Computed values

DFT-r2SCAN run on AlNi₅P₂ (space group Immm, #71) finished: elastic stiffness constant C11 = 245 GPa, elastic stiffness constant C12 = 139 GPa, elastic stiffness constant C13 = 141 GPa, elastic stiffness constant C22 = 265 GPa, elastic stiffness constant C23 = 128 GPa, elastic stiffness constant C33 = 310 GPa
r2SCAN+U+rVV10 run on trivanadium heptoxide (space group Pmmn, #59) finished: elastic stiffness constant C11 = 277 GPa, elastic stiffness constant C12 = 64.6 GPa, elastic stiffness constant C13 = 68.2 GPa, elastic stiffness constant C22 = 198 GPa, elastic stiffness constant C23 = 48.7 GPa, elastic stiffness constant C33 = 50.5 GPa
DFT-r2SCAN run on monazite-type yttrium orthophosphate finished: elastic stiffness constant C46 = -11.8 GPa
DFT-r2SCAN run on BaAg2AlF8 (space group P-1) finished: elastic stiffness constant C45 = 0.8 GPa, elastic stiffness constant C46 = -1.4 GPa, elastic stiffness constant C56 = -8.2 GPa
DFT-r2SCAN run on ZrCuBiS₄ (space group Imma, #74) finished: elastic stiffness constant C11 = 123 GPa, elastic stiffness constant C12 = 42.0 GPa, elastic stiffness constant C13 = 48.2 GPa, elastic stiffness constant C22 = 101 GPa, elastic stiffness constant C23 = 56.9 GPa, elastic stiffness constant C33 = 120 GPa
DFT-r2SCAN run on YScAg4 (space group C2/m) finished: elastic stiffness constant C44 = 64.8 GPa, elastic stiffness constant C55 = 37.9 GPa, elastic stiffness constant C66 = 44.6 GPa, elastic stiffness constant C15 = 4.6 GPa, elastic stiffness constant C25 = -7.3 GPa, elastic stiffness constant C35 = 9.8 GPa
DFT-r2SCAN run on Zn₅Ir₃ (space group I4/mmm, #139) finished: elastic stiffness constant C11 = 327 GPa, elastic stiffness constant C12 = 85.8 GPa, elastic stiffness constant C13 = 172 GPa, elastic stiffness constant C33 = 239 GPa, elastic stiffness constant C44 = 112 GPa, elastic stiffness constant C66 = 25.9 GPa
DFT-r2SCAN run on Cu₄Dy₄K₂S₉ (space group C2/m, #12) finished: elastic stiffness constant C44 = 31.9 GPa, elastic stiffness constant C55 = 32.7 GPa, elastic stiffness constant C66 = 39.3 GPa, elastic stiffness constant C15 = 6.3 GPa, elastic stiffness constant C25 = 1.8 GPa, elastic stiffness constant C35 = -5.4 GPa